With r²SCAN, we obtain for Al2Ti2O7 in C2/m a harmonic average of the effective mass of holes over crystal directions of 1.470 mₑ.
With PET-OMat-S (machine-learned potential), we obtain for CuRhCr₂ in No. 123 a bulk modulus of 224 GPa.
Calculations on Mo4WAl in C2/m (+2% biaxial strain in the (001) plane) with HSE yield a calculated VBM–CBM gap of 0.0 eV.
With vdW-DF2, we obtain for Pd₃PtZr₂Si₄ in No. 115 a volume of 18 Å3/atom.
Calculations on In4AlP4As in R3m (+1% biaxial strain in the (11-20) plane) with r²SCAN yield a volume of 25 Å3/atom.
With optB88-vdW, we obtain for TlLaSe₂ in No. 166 a Debye temperature from elastic wave velocities of 187.8 K.
With SCAN+rVV10, we obtain for Mo₃Re₂V₂ in No. 12 a formation energy from the elements of -0.2 eV per atom.
Calculations on C₄Si in No. 160 (+1.2% uniaxial strain along [0001]) with HSE yield a calculated VBM–CBM gap of 2.2 eV.